Computed values

crystal, symmetry, theory, result, experimental value
dysprosium copper germanide (DyCuGe), "P63mc, #186", PBE+D3, longitudinal speed of sound 4.54 km/s; transverse speed of sound 2.69 km/s; Debye temperature 335 K, -
fergusonite NbO4Sm, -, r2SCAN+D4, static permittivity 19.9, "static permittivity 18.8 (ceramic, microwave frequency (GHz))"
huntite-type Al3B4O12Y, -, LAK, lattice constant a 9.307 Å; lattice constant c 7.281 Å, "a = 9.287, c = 7.243 Å (X-ray powder diffraction)"
barium thulium zinc oxide (BaTm2ZnO5), "Pnma, #62", r2SCAN0, electronic permittivity 3.78, -